With rev-vdW-DF2, we obtain for an Al_{Ge} center (next to 4 Ge) in Sn3Ge5 (R3) (substituted fraction x = 1/20) a density of states within about 0.4 eV of the Fermi level of 0.394 states/eV per atom.
Calculations on a Zr_{Ti} center in gamma-titanium monoaluminide (P4/mmm) (25% Zr doping) with GGA-PBE yield a density of states within about 0.4 eV of the Fermi level of 0.845 states/eV per atom.